Calculated properties

Compound, Space group, Theory, Maximum atom-resolved spin moment [μB]
VPtSSe3, Pm, LDA, 0.875